Computed values

We ran HSE06 on Ba2SrCd6N6 (P-31m) (remark: doubtful: it includes the strain energy of another functional's geometry) and found that its energy of mixing from SrCd2N2 and BaCd2N2 in the P-3m1 structure is 7.496 meV/atom.